At the r2SCAN meta-GGA level, Ba<sub>4</sub>O<sub>10</sub>Zr<sub>3</sub> (I4/mmm) shows a pressure derivative of the band gap of 16.5 meV/GPa, a theoretical volume deformation potential of the band gap a<sub>V</sub> of -2.27 eV, a theoretical direct-gap volume deformation potential a<sub>V</sub> of -0.96 eV and a bulk modulus B of 138 GPa. According to r²SCAN+U, BaLa2CuO5 (I4cm) has a site-projected magnetic moment of Cu of 0.63 μ_B. According to r2SCAN meta-GGA, AsGaNi (F-43m) has a C<sub>11</sub> of 160 GPa, a C<sub>12</sub> of 102 GPa and a C<sub>44</sub> of 40.1 GPa. According to r2SCAN meta-GGA, Sr2Pd (Pnma) has an imaginary part of the interband dielectric function at 3 eV of 6.6 and an imaginary part of the interband dielectric function at 5 eV of 2.7.